Crystal & Theory & Remark & Surface reaction energy ΔE, each adsorbate in its own cell [eV] \\
\hline
H loss from cyclic C(CHC)CHCHCHCH* to cyclic C(CHC)CCHCHCH* and adsorbed H on Al-terminated RuAl(100) & RPBE//rev-vdW-DF2 & not checked against measurements & 0.41 \\